Formula & Space group & Functional & Result \\
\hline
Nb5In11 & P4mm & MACE-MPA-0 (machine-learned potential) & lowest optical phonon frequency at Γ (imaginary shown as negative) 24.40 cm-1 \\
S2 Se1 Y2 & Immm, No. 71 & DFT-r2SCAN & m$_e$* 0.47 mₑ \\